First-principles data

| compound | symmetry | theory | cell volume per atom [Å3/atom] |
|---|---|---|---|
| Ag5Cl5F2 | C2/m | r2SCAN meta-GGA | 20.7 |